Simulation summary

crystal	symmetry	case	functional	remark	result
Zr₅MgN₆	#12	-	r²SCAN	-	phonon-limited resistivity at 300 K along the best direction in r2SCAN, with any correction for spin-orbit coupling 18.74 μΩ cm
Ni4V2O9	P-3c1	(10-13) surface	r²SCAN+U	may be polar	surface energy 1.24 J/m2
Cu₂Bi₃Sb₃O₁₄	#166	-	r²SCAN	-	density 7.99 g/cm³; energy above competing phases 55 meV/atom; cohesive energy 4.15 eV/atom; states at Fermi level 0.09 per eV per atom
kesterite SnZnAg₂Te₄	-	-	strained cells' levels (r²SCAN, without spin-orbit coupling)	-	electrons' deformation potential 4.8 eV